First-principles data

Crystal	Space group	System	Method	Remark	Result
clinopyroxene FeCaGe2O6(010)	-	terminated by 2 O, with Ca beneath, from the bulk band edges	r2SCAN+U	-	electron affinity (EA) 3.57 eV
TmRbS2(10-14)	R-3m	S-terminated, with RbTm beneath	r2SCAN+rVV10	4f levels left out	isotropic surface stress f (tensile positive) 0.6 N/m
VSr2O4Cl(011)	Pbcm	O-terminated, with Cl beneath, from the bulk band edges	r²SCAN	-	ionization potential (IP) 6.97 eV
MoSrSiO5(100)	C2/c	O-terminated, with O and SrMoSiO beneath, from the bulk band edges	r2SCAN+U	-	electron affinity (EA) 3.87 eV
4H-SiC	P63mc	beryllium on the carbon site, site 2a at 0 0 0.19	HSE	further charges may be stable	zero-phonon line (ZPL) for hole capture at q = -1 1.70 eV; structural relaxation energy after a defect of charge -1 captures a hole 0.40 eV; mean energy of the phonons coupled to hole capture by a centre of charge -1 83 meV; S (Huang–Rhys, lower bound) for h⁺ capture at q = -1 4.8; classical hole capture barrier from the configuration coordinate diagram (initial charge -1) 1.06 eV; PL band maximum ħω_max for radiative capture of a VBM hole in charge state -1 1.30 eV
m-HfO2	-	strontium on the hafnium site adjacent to zirconium on the hafnium site	PBE0	the host may rearrange around Sr_Hf–Zr_Hf(+1)	ε(+/0) − Ev 1.10 eV
CoFe3(110)	P4/mmm	terminated by a half-occupied layer of FeCo, with 2 Fe beneath	r²SCAN	-	work function 3.92 eV
beta-Cs2I4O11	-	calcium on the cesium site, site 4e at 0.12 0.25 0.06	HSE	-	ε(+/-) − Ev 2.70 eV; Ec − ε(+/-) 1.63 eV